- clean Ti(0001), surface Ti atom (bonded to H and 9 Ti, and to Si of the adsorbate; 0.1 Å above the adsorbate-free surface's top heavy atom) beside the adsorbed product of the step SiH4 → SiH3* + H*, coverage 0.84 per nm²: r2SCAN+rVV10 (remark: the product may have lower forms) d(Ti–H) 1.94 Å, min. Ti-Ti bond distance 2.81 Å, maximum Ti–Ti bond length 2.99 Å, bond length between surface Ti and adsorbate Si 2.58 Å